DFT results

ilmenite NaSbO3 (space group R-3), (10-11) surface, 13.5 Å film
functional: PBE0@PBE
calculated smallest direct gap: 4.239 eV
measured: bulk NaSbO3 (ilmenite, R-3): band gap 3.6 eV

rock-salt ScN (0 0 1) surface, 6.8 Å film
functional: LDA
remark: doubtful: the gap is so narrow that the bands may be crossed or inverted
calculated smallest direct gap: 0.060 eV
measured: bulk ScN (rock-salt, Fm-3m): smallest direct gap 2.1 eV